- trigonal Sn₂ZrSe₅Te (P3m1), on the lattice of Sn2TiSe5Te: OFR2 density of states N(E) averaged over approximately EF ± 0.2 eV 0.161 states/eV per atom
- orthorhombic WTi₂Al₃ (Amm2), +1.2% uniaxial strain along [001]: DFT (PBEsol) density of states N(E) averaged over approximately EF ± 0.2 eV 0.701 states/eV per atom, strain-induced change in total energy 0.870 meV/atom, stress along the uniaxial loading direction (positive for tension) 1.527 GPa
- cubic K₂TaBr₆ (Fm3̄m): SCAN density of states N(E) averaged over approximately EF ± 0.2 eV 0.968 states/eV per atom
- orthorhombic HfZr₂Ga₄ (Immm): HSE06 hybrid DFT density of states N(E) averaged over approximately EF ± 0.2 eV 0.339 states/eV per atom